Computed values

With r2SCAN meta-GGA, we obtain for the B_C defect (site 2 of 4) in rhombohedral Ta5Nb2C7 (R-3m) (with 14.3% boron) an average DOS within approximately ±0.4 eV of the Fermi level of 0.312 states/eV per atom.
With HSE06 hybrid DFT, we obtain for Sb substituting for Ge (site 1 of 5) in Sn3Si5C3Ge5 (Pm) (1 in 10) an average DOS within approximately ±0.4 eV of the Fermi level of 0.107 states/eV per atom.
Calculations on Sn substituting for Al in L12 TiAl3 (Pm-3m) (1 in 24) with HSE06 hybrid DFT yield an average DOS within approximately ±0.4 eV of the Fermi level of 0.460 states/eV per atom.
Calculations on orthorhombic Au4MgIn7 (Amm2) (pair in the middle configuration) with DFT (PBEsol) yield an average DOS within approximately ±0.4 eV of the Fermi level of 0.325 states/eV per atom and a pairwise interaction energy ΔE_int (positive = repulsive) of -0.023 eV.
Calculations on a neutral Sc vacancy (13-fold site) in Sc3Co2Ga (P4/mmm) (24-atom cell) with rev-vdW-DF2 yield an average DOS within approximately ±0.4 eV of the Fermi level of 0.582 states/eV per atom, a spin polarisation in the vicinity of the Fermi level of 1.64 % and a largest on-site spin moment of 0.441 μB.
Calculations on a neutral Ba vacancy in BaNi2SnSb (P4/nmm) (30-atom cell) with optB88-vdW yield an average DOS within approximately ±0.4 eV of the Fermi level of 0.718 states/eV per atom.
With r2SCAN meta-GGA, we obtain for the neutral v_Sn defect (site 2 of 2) in β-LiSn (I41/amd) (supercell size: 24 atoms) an average DOS within approximately ±0.4 eV of the Fermi level of 0.254 states/eV per atom.
Calculations on the Hf_V defect in orthorhombic V2NbMoS8 (Imm2) (1/4 substitution) with DFT (PBEsol) yield an average DOS within approximately ±0.4 eV of the Fermi level of 0.635 states/eV per atom, a total spin moment per cell of 0.000 μB and a largest on-site spin moment of 0.000 μB.
Calculations on Nb12Al3Sn (Pmmm) with optPBE-vdW yield an average DOS within approximately ±0.4 eV of the Fermi level of 1.195 states/eV per atom.
With HISS, we obtain for the Y_Tm defect in MgCu2-type TmAl2 (1/8 substitution) (remark: doubtful: the cells may be in different spin or electronic states, so their differences needn't come from the stated change) an average DOS within approximately ±0.4 eV of the Fermi level of 0.426 states/eV per atom, a spin polarisation in the vicinity of the Fermi level of -1.27 %, a total spin moment per cell of 12.03 μB and a largest on-site spin moment of 2.072 μB.
With DFT (PBEsol), we obtain for the neutral v_Zn defect in tetragonal La2Pd5Zn2 (P4/mmm) (supercell size: 36 atoms) an average DOS within approximately ±0.4 eV of the Fermi level of 0.428 states/eV per atom.
With r2SCAN meta-GGA, we obtain for triclinic Ni5SbGe2S8 (P1) (dopants on nearby sites) an average DOS within approximately ±0.4 eV of the Fermi level of 0.638 states/eV per atom.
Calculations on hexagonal MgAg3Zn3 (P63/m) with HSE12 yield an average DOS within approximately ±0.4 eV of the Fermi level of 0.207 states/eV per atom.
Calculations on trigonal ZrTaSe4 (P-3m1) with r2SCAN+D3(BJ) yield an average DOS within approximately ±0.4 eV of the Fermi level of 0.352 states/eV per atom.
Calculations on the Al_Cu defect (site 1 of 2) in luzonite Cu3AsS4 (1/12 substitution) with r2SCAN meta-GGA yield an average DOS within approximately ±0.4 eV of the Fermi level of 0.288 states/eV per atom.
With r2SCAN meta-GGA, we obtain for the neutral Co_i defect in trigonal Co2Ga3 (P-3m1) (supercell size: 30 atoms) an average DOS within approximately ±0.4 eV of the Fermi level of 0.663 states/eV per atom.
Calculations on the neutral Ni_P defect in tetragonal UNi2P2 (I4/mmm) (supercell size: 25 atoms) with rev-vdW-DF2+SOC yield an average DOS within approximately ±0.4 eV of the Fermi level of 1.338 states/eV per atom, a total spin moment per cell of 6.287 μB, a largest on-site spin moment of 1.179 μB and a largest orbital moment magnitude on any atom of 1.512 μB.
With OFR2, we obtain for hexagonal Hf3Ti2Sb3 (P63/mcm) an average DOS within approximately ±0.4 eV of the Fermi level of 0.827 states/eV per atom.
Calculations on Mn substituting for V (site 2 of 3) in V5Cr (Cmmm) (5% Mn) with HSE12s yield an average DOS within approximately ±0.4 eV of the Fermi level of 0.759 states/eV per atom.
Calculations on PtPdV6Si3Ge (Pm) with HSE06 hybrid DFT yield an average DOS within approximately ±0.4 eV of the Fermi level of 0.426 states/eV per atom.
Calculations on the neutral v_Tl defect in rhombohedral LiTl2TiCl6 (R-3) (supercell size: 40 atoms) with DFT (PBEsol) yield an average DOS within approximately ±0.4 eV of the Fermi level of 0.413 states/eV per atom, a spin polarisation in the vicinity of the Fermi level of 90.26 %, a total spin moment per cell of 3 μB and a largest on-site spin moment of 0.642 μB.
With HISS, we obtain for the Pd_Sn defect in NiAs-type SnCu (P63/mmc) (with 12.5% palladium) an average DOS within approximately ±0.4 eV of the Fermi level of 0.275 states/eV per atom.
With DFT (PBEsol), we obtain for the neutral Y_La defect in cubic LaYAl2 (Fm-3m) (supercell size: 32 atoms) an average DOS within approximately ±0.4 eV of the Fermi level of 0.479 states/eV per atom.
Calculations on the Sb_S defect (site 2 of 6) in trigonal NbWS3Se (P3m1) (1/24 substitution) with rVV10 yield an average DOS within approximately ±0.4 eV of the Fermi level of 0.496 states/eV per atom.
With DFT (PBEsol), we obtain for a neutral Cu-on-Fe antisite in Fe4Cu3CdO12 (Im-3) (40-atom cell) an average DOS within approximately ±0.4 eV of the Fermi level of 0.488 states/eV per atom, a spin polarisation in the vicinity of the Fermi level of -23.20 %, a total spin moment per cell of 16.09 μB and a largest on-site spin moment of 1.900 μB.
With r2SCAN meta-GGA, we obtain for Na substituting for Ca in Ca2CuO3 (Immm) (1 in 10) an average DOS within approximately ±0.4 eV of the Fermi level of 0.096 states/eV per atom.
Calculations on monoclinic La2Ni3Pd3Au (Cm) with WC yield an average DOS within approximately ±0.4 eV of the Fermi level of 0.796 states/eV per atom.
Calculations on the Cr_Mo defect (site 2 of 2) in hexagonal Mo2Ru3Co3 (P-6m2) (1/6 substitution) with HSE06 hybrid DFT yield an average DOS within approximately ±0.4 eV of the Fermi level of 0.470 states/eV per atom.
With r2SCAN meta-GGA, we obtain for the Zn_Mn defect in B2 NiMn (with 25% zinc) an average DOS within approximately ±0.4 eV of the Fermi level of 0.410 states/eV per atom, a spin polarisation in the vicinity of the Fermi level of -20.84 %, a total spin moment per cell of 14.34 μB and a largest on-site spin moment of 3.735 μB.
Calculations on the neutral I_Cu defect in triclinic CuI3 (P-1) (supercell size: 32 atoms) with HSE06 hybrid DFT yield an average DOS within approximately ±0.4 eV of the Fermi level of 0.345 states/eV per atom.
With r2SCAN meta-GGA, we obtain for the neutral Co_Mn defect in rhombohedral MnCo2Al4 (R-3m) (supercell size: 42 atoms) an average DOS within approximately ±0.4 eV of the Fermi level of 0.449 states/eV per atom, a spin polarisation in the vicinity of the Fermi level of -0.65 %, a total spin moment per cell of 3.389 μB and a largest on-site spin moment of 3.271 μB.
With vdW-DF2, we obtain for Zn substituting for Al (site 2 of 4) in TiCo2Ni3Al4 (P4mm) (12.5% Zn) an average DOS within approximately ±0.4 eV of the Fermi level of 0.631 states/eV per atom, a spin polarisation in the vicinity of the Fermi level of 3.50 %, a total spin moment per cell of 0.778 μB and a largest on-site spin moment of 0.261 μB.